Simulation summary

[optB88-vdW//rev-vdW-DF2] the reaction Al(CH3CH(CH2)CH3)* → Al* + CH3CH(CH2)CH3* on Al-terminated Ni2Al3(10-11) (remark: this method puts whole depositions too far uphill): energy change of the surface reaction, each species adsorbed on its own = -0.24 eV
[r²SCAN+rVV10] bare rutile TiO2(110), etch step *Ti + *OH + HF(g) → *Ti-F + H2O(g) (HF turning OH into H2O; once the site has reacted with 1 HF), 1.15 nm² cell (remark: not checked against measurements; sensitive to the slab's thickness): ΔE_rxn (separated reactants → separated products) = 0.56 eV, overall reaction energy at the most favorable site found, separated reactants to separated products = -0.33 eV, ΔE_rxn (separated reactants → adsorbed products, before desorption) = -1.19 eV
[RPBE//rev-vdW-DF2] RuH2(PF3)(a) → RuH2(a) + PF3(a), RuAl(110), Al/Ru termination (remark: this method puts whole depositions too far uphill; a ligand is bound by another atom than usual): energy change of the surface reaction, each species adsorbed on its own = -0.07 eV
[RPBE//rev-vdW-DF2] reaction NH3* → NH2* + H* on Ru(10-15) precovered with 1.2 DMPD per nm², 1.69 nm² cell, dmpd: 2,4-dimethylpentadienyl (remark: not checked against measurements): energy change of the surface reaction, each species adsorbed on its own = -0.49 eV
[RPBE//rev-vdW-DF2] reaction HCOOH* → HCO* + OH* on Rh(211) precovered with 1.7 (MeCp) per nm², simulation cell of 1.78 nm² in the surface plane (remark: not checked against measurements; the layer rearranges into a lower form than its reference; the layer has a lower arrangement that the search missed): energy change of the surface reaction, each species adsorbed on its own = -0.59 eV
[rev-vdW-DF2//r²SCAN+rVV10] GaF3(01-12) surface at its five-coordinated site, ligand transfer F* + BCl3 → Cl* + BFCl2, which hands Cl to a top Ga atom (originally bonded to 5 F), lateral cell area of 2.01 nm² (remark: not checked against measurements; the ligand ends on another atom): reaction energy from the deepest bound state found to the separated products = 0.93 eV
[r²SCAN+rVV10//rev-vdW-DF2] reaction Ta((CH3)3CN)(N(CH3)2)3(NH2)* → Ta((CH3)3CN)(N(CH3)2)2(NH2)* + N(CH3)2* on N-terminated ε-TaN(10-11) (remark: this method puts whole depositions too far uphill): energy change of the surface reaction, each species adsorbed on its own = -2.04 eV
[RPBE//rev-vdW-DF2] Si3H8* → SiH3SiHSiH3* + H* step on Si-terminated TaSi2(10-12) at a CH3 precoverage of 7.9 nm⁻², simulation cell of 1.53 nm² in the surface plane (remark: not checked against measurements; the surface itself rearranges; the layer rearranges into a lower form than its reference; an adsorbed state may be short-lived; it may split as it lands; the layer rearranges into a higher form than its reference, and a lower one may exist; the layer has a lower arrangement that the search missed): energy change of the surface reaction, each species adsorbed on its own = 0.91 eV
[RPBE//rev-vdW-DF2] decomposition CCCCC* → CCC* + C2* on CuAl(001) in its η2 phase (Al/Cu-terminated, axes b < c < a) (remark: not checked against measurements): energy change of the surface reaction, each species adsorbed on its own = 1.38 eV
[optB88-vdW//rev-vdW-DF2] CH2CHC(a) → CHCHC(a) + H(a) on the Ir(100) facet (remark: not checked against measurements): energy change of the surface reaction, each species adsorbed on its own = -0.14 eV
[HSE06-D3(BJ)//r²SCAN+rVV10] Ge-terminated Si(001)-(2×1), clean apart from the reaction site, with Ge as the top atomic layer, reaction GeCl3* → GeCl2* + Cl* (decomposition of an adsorbed fragment; the group's Cl moves to a surface Ge atom that is two bonds from its site, and its Ge atom bonds to a surface Ge atom that is two bonds from its site) at the two atoms of one dimer (Ge-GeCl3 and Ge-Cl), 2.36 nm² slab cell (remark: not checked against measurements; a state with two lone dangling bonds may have a lower, spin-polarized form): reaction energy, E(products) − E(reactants) = -0.12 eV
[optB88-vdW//rev-vdW-DF2] reaction NH3* + I* → NH2* + HI* on the Mo(111) surface (remark: not checked against measurements): energy change of the surface reaction, each species adsorbed on its own = 1.78 eV
[r²SCAN+rVV10] (000-1) surface of InN, hydrogen-terminated away from the reaction site, reaction CH3* + H* → CH4(g) (recombinative desorption) at two neighbouring top atoms (N-CH3 and N-H), 75% H coverage of the top-layer atoms, lateral cell area 1.30 nm² (remark: not checked against measurements): net reaction energy to the desorbed, separated products = 3.54 eV
[optB88-vdW//rev-vdW-DF2] reaction Al(N(CH3)2)2I* → Al(N(CH3)2)I* + N(CH3)2* on Al-terminated D023-ZrAl3(110) (remark: this method puts whole depositions too far uphill): energy change of the surface reaction, each species adsorbed on its own = -0.34 eV
[RPBE//rev-vdW-DF2] Ti(C6H6)2(NH3)(a) → Ti(C6H6)(NH3)(a) + C6H6(a), TiN(100), N/Ti termination (remark: this method puts whole depositions too far uphill): energy change of the surface reaction, each species adsorbed on its own = -0.23 eV
[r²SCAN+rVV10] clean (110) surface of W, reaction W(CO)6 → W(CO)5* + CO* (dissociative adsorption), 1.13 nm² slab cell (remark: not checked against measurements): E(product, best site found) − E(separated reactants) = -6.31 eV
[rev-vdW-DF2 on r²SCAN+rVV10 geometries] amorphous phase of La2Hf2O7, reaction La-O + HF → La-F + H-O of one molecule with one La-O bond, one scissile bond of 2.28 Å chosen for a low-energy product, 7 O around the attacked La, 3 La around the leaving O at 91° and 147° to the scissile bond (remark: the same calculation in r2SCAN+rVV10 missed its lab check on reaction energies; a learned potential made the glass; other bonds change too; the search is unsure in glasses with a metal; the molecule falls apart with no barrier): product-state energy with the free molecule plus empty glass as the zero of energy (negative = more stable) = -1.93 eV
[optB88-vdW//rev-vdW-DF2] decomposition of adsorbed WCl to W and Cl adatoms on Si-terminated tetragonal-phase WSi2(112) already carrying 14.5 O adatoms per square nanometer, simulation cell of 1.24 nm² in the surface plane (remark: this method puts whole depositions too far uphill; the surface itself rearranges; the layer rearranges into a higher form than its reference, and a lower one may exist; an adsorbed state may be short-lived; the layer has a lower arrangement that the search missed; may include a further rebuilding of the surface): energy change of the surface reaction, each species adsorbed on its own = -1.01 eV
[rev-vdW-DF2 on r²SCAN+rVV10 geometries] amorphous phase of Si4O5N2, reaction Si-O + HBr → Si-Br + H-O of one molecule with one Si-O bond, at a typical Si–O–Si linkage of 117°, breaking bond 1.64 Å, target Si bonded to 3 O and 1 N, leaving O to 2 Si (remark: the same calculation in r2SCAN+rVV10 missed its lab check on reaction energies; a learned potential made the glass): product-state energy with the free molecule plus empty glass as the zero of energy (negative = more stable) = 1.89 eV
[r²SCAN+rVV10] H-passivated Ge(001)-(2×1), reaction H(g) + H* → H2(g) (abstraction by a radical) at a surface Sn atom next to Ge, 2.56 nm² slab cell (remark: not checked against measurements): ΔE_rxn from the separated reactants to the separated products = -1.83 eV, ΔE_rxn from the separated reactants to the adsorbed products, prior to desorption = -1.85 eV, ΔE_des of the gaseous product = 0.02 eV
[r²SCAN+rVV10] mono-Cl-terminated Si(111), one Cl per top-layer Si, etch step (*Si)2SiCl2 → the surface without it + SiCl2(g) (SiCl2 leaving; once the site has reacted with 1 Cl2), lateral cell area of 1.15 nm² (remark: not checked against measurements; an adsorbed atom starts beneath the surface; includes the strain of a crowded layer; other bonds change too): energy change of the surface reaction up to the adsorbed products, without desorption = 0.35 eV
[r²SCAN+rVV10//rev-vdW-DF2] reaction Ti(CH3)(Cp)* → Ti(Cp)* + CH3* on Si/Ti-terminated Ti5Si3(0001) (remark: this method puts whole depositions too far uphill; run without spin, with rev-vdW-DF2's change with spin added; the program warned about an electronic state): energy change of the surface reaction, each species adsorbed on its own = -0.83 eV
[RPBE//rev-vdW-DF2] reaction Al(N(CH3)2)(acac)* → Al(N(CH3)2)* + acac* on Al-terminated NiAl(100), acac: acetylacetonate (remark: this method puts whole depositions too far uphill): energy change of the surface reaction, each species adsorbed on its own = 0.15 eV
[optB88-vdW//rev-vdW-DF2] Si2H6(ads) → SiH3SiH2(ads) + H(ads) on NiSi(010) (Ni/Si termination, b < a < c) (remark: not checked against measurements; an adsorbate has partly split): energy change of the surface reaction, each species adsorbed on its own = -0.56 eV
[r²SCAN+rVV10//rev-vdW-DF2] dissociation of adsorbed Co(CH3N(CH3)CH2CHN(CH3)CH3) into adsorbed Co and adsorbed CH3N(CH3)CH2CHN(CH3)CH3 on Co/Si-terminated CoSi2(110) (remark: this method puts whole depositions too far uphill): energy change of the surface reaction, each species adsorbed on its own = -0.54 eV
[optB88-vdW//rev-vdW-DF2] SiH4* + Br* → SiH3* + HBr* on Si-terminated tetragonal MoSi2(112) at a precoverage of 6.5 Br/nm², simulation cell of 1.24 nm² in the surface plane (remark: not checked against measurements; the surface itself rearranges; the layer rearranges into a higher form than its reference, and a lower one may exist; the layer has a lower arrangement that the search missed): energy change of the surface reaction, each species adsorbed on its own = 1.07 eV
[optB88-vdW//rev-vdW-DF2] reaction Hf(CH3O)(MeCp)2(NH2)* + H* → Hf(MeCp)2(NH2)* + CH3OH* on Hf/N-terminated HfN(100) (remark: this method puts whole depositions too far uphill): energy change of the surface reaction, each species adsorbed on its own = 1.99 eV
[r²SCAN+rVV10//rev-vdW-DF2] decomposition of adsorbed SiHI3 to adsorbed SiI3 and adsorbed H on silicon-terminated HfSi(210) (indexed with b < c < a) (remark: not checked against measurements; an adsorbate has partly split): energy change of the surface reaction, each species adsorbed on its own = -0.29 eV
[rev-vdW-DF2 on r²SCAN+rVV10 geometries] compacted amorphous SiO2, reaction Si-O + H2 → Si-H + H-O of one molecule with one Si-O bond, a single typical 1.61 Å bond between the attacked Si (bound to 4 O) and the leaving O (bound to 2 Si, bond angle 142°) (remark: the same calculation in r2SCAN+rVV10 missed its lab check on reaction energies; the glass is a bond-switching model): product-state energy with the free molecule plus empty glass as the zero of energy (negative = more stable) = 1.70 eV
[rev-vdW-DF2//r²SCAN+rVV10] (2×1) Ge(100) with one hydrogen atom chemisorbed on each atom of the surface dimers, etch step H(g) → H (on the site's neighbour Ge), with the surface's Ge-Ge parted (the first reaction of H• near the Ge-Ge back bond of (*Ge)2GeH2; once the site has reacted with 1 H2), periodic slab with a lateral area of 1.28 nm² (remark: not checked against measurements): E_rxn (product minus isolated reactants) = -1.06 eV
[r²SCAN+rVV10//rev-vdW-DF2] the reaction CH3CHCH2* → CH2CHCH2* + H* on Al/Co-terminated CoAl(110) precovered with 6.6 AlCl per nm², 0.91 nm² cell (remark: not checked against measurements; an adsorbed state may be short-lived; the slab's lower magnetic state isn't used): energy change of the surface reaction, each species adsorbed on its own = 0.56 eV
[r²SCAN+rVV10//rev-vdW-DF2] the reaction AlH(CH3)* → Al(CH3)* + H* on Al/Cu-terminated θ-CuAl2(101) (remark: this method puts whole depositions too far uphill): energy change of the surface reaction, each species adsorbed on its own = -0.33 eV